DFT results

K5CsS6 (Amm2) | DFT (PBE) | energy of formation -0.9 eV per atom
Pb2HfNbO6 (Fm-3m) | DFT (PBE) (remark: doubtful: it includes the strain energy of another functional's geometry) | energy of formation -2.2 eV per atom